Calculated properties

formula; space group; system; method; remark; highest-frequency Γ mode without LO–TO splitting [cm^-1]
Sn2Ge2SSe3; #160; -0.75% uniaxial strain along [11-20]; MACE-MPA-0 (machine-learned potential); without LO-TO splitting; 224
B2Ga2Al3Sb7; #160; -; r²SCAN; without LO-TO splitting; 534